orthorhombic Ge1 Si1 Sr1 Zn2 [#42] was studied in SOGGA, where its volume equals 18.9 Å³/atom.